SnMn2MoN [P4/mmm]
functional: r2SCAN meta-GGA
magnitude of the Mn spin magnetic moment with spin-orbit coupling: 3.05 Bohr magnetons

SnPt6Fe [P4/mmm]
functional: r2SCAN meta-GGA
magnitude of the Fe spin magnetic moment with spin-orbit coupling: 3.65 Bohr magnetons